Simulation summary

Q: What does DFT-HSE06 give for GeO4Si (space group C2221) (remark: doubtful: it includes the strain energy of another functional's geometry)?
A: The energy of mixing from SiO2 and GeO2 in the P41212 structure is 10.73 meV/atom.

Task: estimate the HSE06+D3(BJ) result for Ge3O8Si (space group C2) (remark: doubtful: it includes the strain energy of another functional's geometry).
Answer: energy of mixing from SiO2 and GeO2 in the P41212 structure 4.372 meV/atom

Task: estimate the DFT-PBE result for Si3GeO8 (space group C2).
Answer: energy of mixing from SiO2 and GeO2 in the P41212 structure 7.305 meV/atom